MVS run on TaNb₂Si₆ (space group I2₁2₁2₁), I212121 configuration, 67% heteroatomic pairs finished: density of states within about 0.4 eV of the Fermi level = 0.276 states/eV per atom
r2SCAN+D3(BJ)-ATM run on Zr₅NbC₅ (space group C2/m), uniaxial strain ε = +0.75% along [001] finished: density of states within about 0.4 eV of the Fermi level = 0.313 states/eV per atom, energy relative to the unstrained cell = 0.873 meV/atom, uniaxial stress, positive in tension = 2.696 GPa
r2SCAN+D3(BJ) run on C2ClNO (space group P-1), at 1 GPa finished: mean electron effective mass = 2.78 electron masses
HSE06+D3 run on In₇GaSe₄S₄ (space group P3m1), uniaxial strain ε = +0.75% along [0001] finished: computed band gap = 1.50 eV
PET-MAD-S 1.6 (machine-learned potential) run on NaCl-type CdS, +3.6% biaxial strain parallel to (111), zero out-of-plane strain finished: energy relative to the unstrained cell = 27.80 meV/atom, mean in-plane stress, positive in tension = 5.647 GPa
Stillinger-Weber (force field) run on 4H-ZnS, uniaxial strain ε = -2% along [11̄00] finished: energy relative to the unstrained cell = 1.699 meV/atom, uniaxial stress, positive in tension = -1.459 GPa
r2SCAN run on CrN (space group P6̄m2) finished: computed band gap = 0.00 eV
r2SCAN run on SrCuGa (space group P6₃/mmc) finished: bulk modulus = 46 GPa
r2SCAN run on Y₈Ni (space group P6̄2m) finished: density of states within about 0.2 eV of the Fermi level = 1.216 states/eV per atom
SevenNet-l3i5 (machine-learned potential) run on TiNb2 (space group Cmcm), +2% biaxial strain in the (100) plane finished: volume = 18.0 Å³ per atom
HSE06 run on NiCu₄Ag₂In₂ (space group C2/m) finished: density of states within about 0.2 eV of the Fermi level = 0.269 states/eV per atom
r2SCAN+D3(BJ) run on Mg₂Ga₂S₅ (space group P3̄m1) finished: volume = 19.8 Å³ per atom